Calculated properties

Q: What does DFT (r2SCAN) give for the (10-11) surface of Nb2V3Mo2 in R-3m (3.7 Å film)?
A: The work function φ is 3.71 eV.